DFT results

When a slab model of the monoclinic ZrO2 (001) surface (P21/c, free-standing, 6 cation layers) (2×1 cell, bare, 1 Nb on Zr sites and 1 N on O sites per 54 Å² cell, dopants in the middle layers) is calculated with one-shot HSE06 on r2SCAN+rVV10 orbitals and geometries (remark: not checked against measurements), the E_sol(Nb), monoclinic NbON consumed, monoclinic ZrO2 released is 0.563 eV per Nb.